First-principles data

DFT-LDA gives cubic PdGa₂ (Fm3̄m) a softest optical mode frequency at q = 0 (negative if unstable) of 164.7 cm^-1.
DFT (PBEsol) gives orthorhombic BaVN₃ (Cmcm) a volume per atom of 15.2 Å³ per atom.